C6H10CoN2O8 in C2/c was studied in r²SCAN+U+rVV10, where its electron effective mass for density of states calculations equals 3.1 m_e, its effective conduction band density of states (300 K) equals 1.4e+20 cm^-3, its energy offset of the next same-spin conduction band equals 0.01 eV, its valence-band hole effective mass equals 14 m_e, its valence-band density-of-states effective mass equals 11 m_e and its VB effective density of states at 300 K equals 9.1e+20 cm^-3.

LiVRuSi in F-43m was studied in r²SCAN, where its electron effective mass for density of states calculations equals 1.2 m_e, its effective conduction band density of states (300 K) equals 3.3e+19 cm^-3, its energy offset of the second conduction band from the first equals 0.94 eV, its valence-band hole effective mass equals 0.76 m_e, its valence-band density-of-states effective mass equals 3.2 m_e and its VB effective density of states at 300 K equals 1.4e+20 cm^-3.

Within r²SCAN+rVV10, C16H28N10NiO10 in P-1 is found to have an electron effective mass for density of states calculations of 11 m_e, an effective conduction band density of states (300 K) of 8.6e+20 cm^-3, an energy offset of the next same-spin conduction band of 0.02 eV, an E_CBM(opposite spin) − E_CBM of 0.07 eV, a valence-band density-of-states effective mass of 11 m_e and a VB effective density of states at 300 K of 9.6e+20 cm^-3.

BaHfN2 in I-42d was studied in r²SCAN, where its electron effective mass for density of states calculations equals 4.4 m_e, its effective conduction band density of states (300 K) equals 2.3e+20 cm^-3, its energy offset of the second conduction band from the first equals 0.02 eV, its valence-band hole effective mass equals 0.88 m_e, its valence-band density-of-states effective mass equals 1.4 m_e and its VB effective density of states at 300 K equals 4.4e+19 cm^-3.